zinc blende SiGe in No. 216, Cr_Si center, an ordered alloy, charge -1, spin 3/2, about C3v symmetry, nucleus: Cr with 4 Ge at 2.45 to 2.46 Å, part of the defect and with the most spin by PBEsol on HSE06 geometries (remark: not checked against measurements; may be spin-contaminated) => CQ(⁵³Cr) 16.9 MHz